Computed values

Al4AsSb3 (space group R3m), under +3% of biaxial strain in the (0001) plane ({111} on the underlying cubic axes) by GGA-PBEsol → a-axis length 4.399 Å, lattice parameter c 41.16 Å
tetragonal GeSiO4 (space group P-421m), (001) face, 16.7 Å thick layer by HSE06@PBE → CBM depth below vacuum 4.87 eV
monoclinic CdHgCl4 (space group C2/m), isolated sheet, 1 layer thick by PBE+D3 (remark: doubtful: it includes the strain energy of another functional's geometry) → enthalpy of formation -0.89 eV atom⁻¹
trigonal CrFeTe2 (space group P-3m1), (11-20) face, 4.0 Å thick layer by GGA-PBEsol → surface energy per unit area 0.61 J/m^2
tetragonal HfZrTi2O8 (space group I-4m2), neutral Ti monovacancy (site 2 of 2), 36-atom cell, chemical potentials of the pure elements by GGA-PBEsol (remark: doubtful: it includes the strain energy of another functional's geometry) → formation enthalpy 14.63 eV
HfZr3O8 (space group I-42m), F substituting for O (next to 1 Hf and 1 Zr), 1 in 16 by r²SCAN (remark: doubtful: the moment doesn't fit the electron count, so bands are partly filled on this k-mesh) → M_tot per cell 0.556 Bohr magnetons, max. atomic spin moment ms 0.094 Bohr magnetons
NiPt (space group P-6m2), (11-20) surface, 8.2 Å film by MACE-MPA-0 (machine-learned potential) → surface energy per unit area 1.90 J/m^2
trigonal Zr2S3Se (space group P3m1), P substituting for S (site 2 of 3), 1-in-12 replacement by PBE+D3(BJ) → a-axis length 3.623 Å, lattice parameter c 11.90 Å, ⟨dNN⟩ (dopant site, 3-fold coordination) 2.500 Å, relative change in mean atomic volume 1.280 %
monoclinic WMoS4 (space group Cm), isolated sheet, 1 layer thick by PET-OMAD-S+D3(BJ) (machine-learned potential) → cleaving energy 0.90 J/m^2
orthorhombic Pb3SSeTe (space group Imm2), (010) face, 9.5 Å thick layer by HSE06@PBE → E_vac − E_VBM 4.85 eV
monoclinic lithium carbonate (Li2CO3) (space group P21/m) by GGA-PBEsol → enthalpy of formation -1.94 eV atom⁻¹; vs expt.: Li2CO3 (C2/c): formation enthalpy = -1215 kJ/mol (298 K)
NbSiC2 (space group P3m1), (11-20) surface, 8.0 Å film by GGA-PBE → density of electronic states g(E) within roughly 0.2 eV on either side of the Fermi level 0.328 states/eV per atom
InBr (space group Cmcm), sheet, 3 layers by PBE0@PBE → CBM depth below vacuum 2.68 eV
HfSe2 (space group P-3m1), Cl substituting for Se, under -0.75% of biaxial strain in the (0001) plane, 1 in 18 by MS2 (remark: doubtful: it includes the strain energy of another functional's geometry) → substitution energy E_sub -0.50 eV
trigonal AlBN2 (space group P3m1), (11-20) face, 4.3 Å thick layer by PW91 → E_vac − E_VBM 4.96 eV
monoclinic YLuCl6 (space group C2) by DFT-LDA (remark: doubtful: it includes the strain energy of another functional's geometry) → enthalpy of formation -2.46 eV atom⁻¹
rhombohedral SrHfSbBi (space group R3m), (11-20) face, 6.4 Å thick layer by GGA-PBEsol → surface energy per unit area 0.86 J/m^2
orthorhombic SRO (SrRuO3) (space group Pnma) by PBE+rVV10L → density of electronic states g(E) within roughly 0.4 eV on either side of the Fermi level 0.836 states/eV per atom
tetragonal LaSbTe (space group P4/nmm), Bi substituting for Sb, 1-in-8 replacement by GGA-PBE (remark: doubtful) → density of electronic states g(E) within roughly 0.4 eV on either side of the Fermi level 0.219 states/eV per atom
orthorhombic In3AlN3Sb (space group Pmm2), neutral antisite Sb on the Al sublattice, 32 atoms per supercell by GGA-PBEsol → average outward displacement of the defect's nearest neighbors 0.483 Å, maximum host-atom displacement Δr_max 0.495 Å
rhombohedral ScBiO3 (space group R3c), Sn substituting for Sc, 1-in-6 replacement by GGA-PBEsol → M_tot per cell 0.999 Bohr magnetons, max. atomic spin moment ms 0.489 Bohr magnetons
tetragonal PtGe4 (space group P4/nbm), (101) face, 5.7 Å thick layer by GGA-PBEsol → density of electronic states g(E) within roughly 0.2 eV on either side of the Fermi level 0.400 states/eV per atom
NbVS2Se2, isolated sheet by rSCAN (remark: doubtful) → magnetic moment 0.28 Bohr magnetons per atom
rock-salt hafnium nitride (space group Fm-3m) by GGA-PBEsol → density of electronic states g(E) within roughly 0.2 eV on either side of the Fermi level 0.303 states/eV per atom, Fermi-surface average of vF 10.95 10⁵ m/s